Ti7As2S2 (space group Imm2) by DFT (r2SCAN) → enthalpy of formation -1.1 eV/atom
Li2TcBr6 (space group #148) by r2SCAN+rVV10 → enthalpy of formation -1.1 eV/atom